DFT results

ωB97M-V//ωB97X-D3(BJ) gives the gas-phase reaction WCl5 + Si(NH2)(OSiH3)3 → W(NH2)Cl4 + SiCl(OSiH3)3 (second reactant: a molecular model of an amino group on oxide; surface modeled: silicon oxynitride) (remark: not checked against measurements; strong spin-orbit coupling is left out) an enthalpy change of the reaction at 298 K of -56.7 kJ mol⁻¹, a free enthalpy of reaction ΔrG at 100 °C and 1 bar of -59.1 kJ mol⁻¹, a free enthalpy of reaction ΔrG at 200 °C and 1 bar of -59.5 kJ mol⁻¹, a free enthalpy of reaction ΔrG at 300 °C and 1 bar of -59.8 kJ mol⁻¹ and a free enthalpy of reaction ΔrG at 400 °C and 1 bar of -60.1 kJ mol⁻¹.
r2SCAN+rVV10 gives the band of the O-H stretch of OH bonded to Hf (2 modes per cell) at the reacting site before the step Mo(CO)6 → Mo(CO)5* + CO on HfO2(-111) (monoclinic, hydroxylated, terminal OH 2.3/nm², bridging OH 2.3/nm²) (in-plane cell area of 1.3 nm²) (remark: such values missed their lab check in r2SCAN+rVV10) an ω_harm (intensity-weighted mean) of 3809 1/cm, an anharmonic frequency (Morse estimate) of 3623 1/cm and a vibrational wavenumber in the harmonic approximation with hydrogen exchanged for deuterium of 2772 1/cm.
r²SCAN gives a Zn atom (bonded to 4 O; 3.50 Å from the defect) at an O vacancy (charge +2; the missing O was bonded to 2 In, 1 Ga and 1 Zn; nearest metals Zn at 2.2 Å, Ga at 2.4 Å, In at 2.4 Å, In at 2.6 Å and Zn at 3.5 Å) in amorphous mixed oxide of indium, gallium and zinc in the atomic proportions 2:1:1 (remark: such values missed their lab check; a learned potential made the glass) a ⁶⁷Zn quadrupolar coupling constant C_Q of 19.9 MHz and an EFG tensor asymmetry of 0.37.
r2SCAN+rVV10 predicts that the reaction O-H* + Hf(NMe2)4 → O-Hf(NMe2)3* + HNMe2 (Hf(NMe2)4 = tetrakis(dimethylamido)hafnium) at a full inhibitor layer of 1,2,4-triazole (bound by triazole + OH* → C2H2N3* + H2O; 3.4 per nm²) on OH-terminated amorphous SiO2 (4.1 OH nm⁻²) (A = 1.45 nm² per cell) (remark: not checked against measurements; one patch of a glass that a learned potential made; other bonds change too; the slab has a lower form) has an energy of the adsorbed products relative to the separated reactants of -2.02 eV and an overall reaction energy, separated reactants to separated products of -1.55 eV.